We ran rigid-ion Morse (force field) on ordered Ba0.5Ca0.5Zn2O3 in C2/m and found that its Debye temperature derived from elastic moduli is 435.8 K. We ran r2SCAN on the YZn4Ga2 (1 1 0) surface in Cmmm (7.7 Å thick film) and found that its surface energy σ is 1.2 J/m2. We ran r2SCAN on neutral H at an interstitial site (H_i) in La2CuZn4Ga3 in P-4m2 (30-atom cell, μ_i = μ_i(pure element)) and found that its defect formation energy is -0.5 eV. We ran r2SCAN on LaBi2Sc3O9 in Cm and found that its conduction-band effective mass is 1.00 m₀. We ran PBEsol on the VPd (1 1 0) surface in Pnma (7.9 Å thick film) and found that its near-Fermi-level density of states (DOS, window half-width ≈ 0.2 eV) is 1.256 states/eV per atom. We ran r2SCAN on ScBiRu2O6 in R3 and found that its cell length a is 5.460 Å and its c-axis length is 13.73 Å. We ran PBEsol on a (110) film of Fe4IrAl5 (about 8 Å thick, with Ga for the outermost Al) and found that its ⟨d_NN⟩ is 2.488 Å, its thickness between the outermost atoms is 6.662 Å and its shortest interatomic distance between a substituted site and the remainder of the film is 2.467 Å. When sinoite (Si2N2O) is calculated with HSE06, the calculated largest gap near E_F is 6.642 eV and the calculated highest occupied to lowest unoccupied eigenvalue gap is 6.642 eV. When neutral antisite Y on the Fe sublattice (YFe) in YFeIn5 in P4/mmm (28-site supercell) is calculated with HSE06, the near-Fermi-level density of states (DOS, window half-width ≈ 0.4 eV) is 0.323 states/eV per atom, the near-E_F spin polarization is 7.56 %, the cell spin magnetic moment is 3.131 μB and the maximum atom-resolved spin moment is 2.984 μB. We ran HSE06 on the Ta2PtPd4 (1 0 0) surface in C2/m (4.4 Å thick film) (remark: doubtful: it includes the strain energy of another functional's geometry) and found that its surface energy σ is 2.1 J/m2. We ran r2SCAN+SOC on a neutral missing Al atom (VAl) (site 1 of 4) in InAl2N2As in Cm (36-atom cell, μ_i = μ_i(pure element)) (remark: doubtful: it includes the strain energy of another functional's geometry) and found that its defect formation energy is 3.1 eV. When neutral antisite Ga on the Hf sublattice (GaHf) in Hf3Co2Ga4 in P3 (27-atom cell, μ_i = μ_i(pure element)) is calculated with MS0 (remark: doubtful: it includes the strain energy of another functional's geometry), the defect formation energy is 1.9 eV.